DFT results

formula  space group  case  functional  remark  fraction of the ballistic conductance carried by surface states (more than 75% of their weight within 5 Å of the surface) [%]
CoAl  Pm-3m  free-standing 2.96 nm thick (100) film, 21 atomic layers, both faces Al-terminated, 300 K, current along [010], by projection on atomic spheres  DFT (PBEsol)  -  22
Cu  Fm3̄m  freestanding 3.1 nm thick membrane with (111) surface orientation, made, 15 atomic layers thick, top surface covered by an ordered nitrogen overlayer at 9 atoms nm⁻², T = 300 K, current ∥ [101̄], from atomic-sphere projections  r2SCAN meta-GGA  the adsorbed layer is unstable against desorbing as molecules  1
Rh  Fm3̄m  freestanding 3.04 nm thick membrane with (100) surface orientation, made, 16-layer slab at 300 K, current in the [011] direction, from site projections within atomic spheres  r2SCAN meta-GGA  -  2